Calculated properties

Formula  Symmetry  Theory  Computed energy band gap [eV]
monoclinic Li2BaGeSe3S  Cm  r²SCAN+rVV10  1.86
orthorhombic Rb3InI4  Cmmm  r²SCAN+rVV10  3.25
orthorhombic Na2YbMoO4(PO4)  Ibca  HSE  4.99
RbPb3Cl7  C2/m  HSE  4.05